{"compound": "wurtzite AlN", "space_group": "P63mc", "system": "Hg on Al's site, charge 0, spin 1/2, about C3v symmetry, nucleus: Al with 4 N at 1.87 to 1.89 Å, 1.89 Å from the atom with the most spin, mean of 3 alike", "method": "r2SCAN on HSE06 geometries", "remark": "the isotropic part lacks core polarization", "isotropic hyperfine parameter a for ²⁷Al [MHz]": -18.9, "axial part b of the aluminum-27 hyperfine interaction (A∥ = A_iso + 2b) [MHz]": 0.43}